First-principles data

Task: estimate the r2SCAN result for hexagonal Mn3BaGe2 (P6_3/mmc, #194).
Answer: L* (CIELAB colour) 69, CIELAB a* -5, CIE b* 3 and C* (CIELAB color) 6

Task: estimate the r2SCAN result for tetragonal IrNi2Hf5 (I4/mcm, #140).
Answer: L* (CIELAB colour) 78, CIELAB a* 1, CIE b* 4 and C* (CIELAB color) 4

Q: What does r2SCAN give for monoclinic Zn5Pd2Sr5 (C2/m, #12)?
A: The L* (CIELAB colour) is 83, the CIELAB a* is 0.00, the CIE b* is 10 and the C* (CIELAB color) is 10.

Q: What does r2SCAN give for orthorhombic CuRh3La4 (Pmm2, #25)?
A: The L* (CIELAB colour) is 79, the CIELAB a* is 0.00, the CIE b* is 2 and the C* (CIELAB color) is 2.